SmCuS2 (P21/c), (11-1) surface
functional: r2SCAN meta-GGA
surface energy γ: 0.58 J/m^2

columbite CaNb2O6, start: r²SCAN
functional: G₀W₀@r2SCAN
minimum direct G0W0 band gap (r2SCAN starting point): 5.90 eV
smallest vertical gap minus band gap by single-shot GW on r2SCAN orbitals: 0.08 eV